First-principles data

RPBE run on B20 CoSi in P213 (remark: +2.85 eV on another face) finished: RPBE adsorption energy of C relative to that of O = 3.06 eV
RPBE run on vysotskite (PdS) in P4_2/m (remark: +1.74 eV and +1.31 eV on other faces) finished: RPBE adsorption energy of C relative to that of O = 1.629 eV
RPBE run on W5Si3 in I4/mcm (remark: +2.14 eV on another face) finished: RPBE adsorption energy of C relative to that of O = 2.45 eV